crystal  space group  system  method  remark  result
Sr3Zn3Ga  P-1, no. 2  -  r2SCAN+SOC  -  D(E) averaged from about 0.4 eV below to about 0.4 eV above EF 0.624 states/eV per atom
LaCo2 (11-20)  P6/mmm, no. 191  3.9 Å film  HISS  doubtful: the cells may be in different spin or electronic states, so their differences needn't come from the stated change  magnetization M 1.00 μB per atom
Mg2NiSi  P63/mmc  (10-10) surface, 10.6 Å film  HSE12s  -  computed energy band gap 0.00 eV
NiBiSe (001)  P2_13, no. 198  9.2 Å film  r2SCAN+rVV10  -  D(E) averaged from about 0.2 eV below to about 0.2 eV above EF 0.503 states/eV per atom
Ti3TaGa2N2  P3m1, no. 156  Sn on the Ti site (site 2 of 3), 1 in 12  r2SCAN+rVV10  -  substitution energy 4.58 eV
Ag3PTe4 (110)  Pmn2_1, no. 31  11.3 Å film  HISS  -  ionisation energy 5.71 eV
PdAuIn4 (101)  P4/mmm, no. 123  7.4 Å film  HISS  -  computed energy band gap 0.00 eV
Mo2IrNiGe2 (001)  P-4m2, no. 115  6.3 Å film  HSE06  -  computed energy band gap 0.00 eV
RaMnSbF  P4/nmm  (101) surface, 8.2 Å film  HSE03  not the ground state  computed energy band gap 0.00 eV
Ni2CuAl  I4/mmm  -  GGA-PBEsol  -  volume 11.2 Å³ per atom
CaZn11  I41/amd  neutral Zn vacancy (site 1 of 3), 24-atom cell  GGA-PBEsol  -  D(E) averaged from about 0.4 eV below to about 0.4 eV above EF 0.233 states/eV per atom
Rb2CdF2Cl2 (100)  I4/mmm, no. 139  9.1 Å film  HISS  -  ionisation energy 7.63 eV